First-principles data

Within r2SCAN+rVV10, stannite Cu₂MgSnSe₄ is found to have a bulk modulus of 62 GPa.

Within r²SCAN, rock salt ZrN is found to have a bulk modulus of 264 GPa. Measurements on it find a bulk modulus of 248 GPa.

Al2IrO6 (P42/mnm) was studied in r²SCAN, where its bulk modulus equals 244 GPa.

CsHoTe₂ (R3̄m, No. 166) was studied in r2SCAN+rVV10, where its bulk modulus equals 32 GPa.